Calculations on W substituted for one Ta atom 3.7 Å beneath the N-terminated (10-11) surface of ε-TaN with rev-vdW-DF2 yield a height of W relative to the top atomic plane of the clean surface of -3.71 angstrom, a shift of W from its lattice site of 0.01 angstrom, a W–N NN distance of 2.12 angstrom, a W–Ta NN distance of 2.93 angstrom, an AIM atomic charge q_W of 1.55 e and a max. host atom displacement of 0.04 angstrom.